At the r2SCAN+D3(BJ) level, a 2D sheet of Ti2Sn3S4Se6 in Cm (1 layer) shows a mean distance to the nearest neighbour of 2.543 Å, a height between the outermost atoms of 3.313 Å, a lattice constant a of 3.662 Å and a lattice constant b of 31.81 Å.

At the r²SCAN level, LaPd4In2 (101) in I4/mmm (13.1 Å film) shows a mean distance to the nearest neighbour of 2.765 Å, a distance between the film's outermost nuclei of 11.25 Å and a shortest distance between two atoms of 2.697 Å.

At the HSE06 level, the (001) surface plane of InAs (indium monoarsenide) in P42/mnm (8.6 Å film) shows a mean distance to the nearest neighbour of 2.593 Å, a distance between the film's outermost nuclei of 6.944 Å and a shortest distance between two atoms of 2.573 Å.

At the PBEsol level, a (010)-oriented slab of Ni5Al (about 11 Å thick ({110} on the underlying cubic axes), with Pt for the outermost Ni) shows a mean distance to the nearest neighbour of 2.437 Å, a height between the outermost atoms of 10.30 Å and a distance from a replaced site to the nearest atom of the rest of the film of 2.496 Å.

According to r²SCAN, La3Rh2In3 (10-10) in P-62m (6.6 Å film) has a mean distance to the nearest neighbour of 2.816 Å, a distance between the film's outermost nuclei of 5.280 Å and a shortest distance between two atoms of 2.620 Å.

At the HSE06 level, the (001) surface of Pb4SSe3 in P21/m (12.1 Å film) shows a mean distance to the nearest neighbour of 2.810 Å, a distance between the film's outermost nuclei of 9.093 Å and a shortest distance between two atoms of 2.714 Å.

According to r²SCAN, CaFeNiSi2 (100) in I-4m2 (11.6 Å film) (remark: doubtful) has a mean distance to the nearest neighbour of 2.415 Å, a distance between the film's outermost nuclei of 10.09 Å and a shortest distance between two atoms of 2.217 Å.

At the HSE06 level, cryolite-type sodium hexafluoroscandate (001) (8.1 Å film) shows a mean distance to the nearest neighbour of 2.074 Å, a distance between the film's outermost nuclei of 7.854 Å and a shortest distance between two atoms of 1.964 Å.

At the r²SCAN level, Nb2CN (100) in Imm2 (7.4 Å film) shows a mean distance to the nearest neighbour of 2.134 Å, a distance between the film's outermost nuclei of 5.776 Å and a shortest distance between two atoms of 2.007 Å.

At the r²SCAN level, V4Ru4Ni5 (100) in I4/m (13.8 Å film) shows a mean distance to the nearest neighbour of 2.392 Å, a distance between the film's outermost nuclei of 12.89 Å and a shortest distance between two atoms of 2.208 Å.

According to HSE06, PdNiF6 (11-20) in R-3 (4.9 Å film) has a mean distance to the nearest neighbour of 1.883 Å, a distance between the film's outermost nuclei of 6.097 Å and a shortest distance between two atoms of 1.834 Å.

According to HSE06, the (010) surface of Ba2SrAl2As4 in C2/m (8.3 Å film) has a mean distance to the nearest neighbour of 2.640 Å, a distance between the film's outermost nuclei of 6.682 Å and a shortest distance between two atoms of 2.276 Å.

According to r²SCAN, Co3NiCu3 (11-20) in R3m (6.2 Å film) has a mean distance to the nearest neighbour of 2.387 Å, a distance between the film's outermost nuclei of 4.941 Å and a shortest distance between two atoms of 2.319 Å.

According to r2SCAN+D3(BJ), a 2D sheet of GaCl (gallium(I) chloride) in C2/m (3 layers) has a mean distance to the nearest neighbour of 2.400 Å, a height between the outermost atoms of 14.41 Å and a mean spacing of the layers of 5.518 Å.

At the r²SCAN level, BaLaTe2 (11-20) in R-3m (7.0 Å film) shows a mean distance to the nearest neighbour of 3.245 Å, a distance between the film's outermost nuclei of 4.809 Å and a shortest distance between two atoms of 3.150 Å.

According to HSE06+D3, a 2D sheet of Mg2Al2Se5 in P-3m1 (1 layer) has a mean distance to the nearest neighbour of 2.452 Å, a height between the outermost atoms of 12.66 Å and a lattice constant a of 3.859 Å.